Computed values

Cu2MnGeSe4 (space group No. 31) | DFT-LDA | magnetic moment: 0.62 μB per atom
Ni2CuAl4 (space group R3m) | HSE06 hybrid DFT | theoretical band gap: 0.00 eV
CoIr (space group No. 156) | DFT (PBEsol) | density of states within about 0.2 eV of the Fermi level: 1.078 states/eV per atom | mean Fermi velocity: 3.464 10⁵ m/s | spin polarisation near the Fermi level: -21.68 % | largest spin moment on one atom: 1.585 μB | magnetocrystalline anisotropy (positive for an easy axis): -0.089 meV/atom | magnetocrystalline anisotropy per volume (positive for an easy axis): -1.141 MJ/m³
La2TiGeO7 (space group No. 36), +4.5% [001]/[100] shear strain | r2SCAN meta-GGA (remark: doubtful) | hole mass (harmonic mean over directions): 3.099 m_e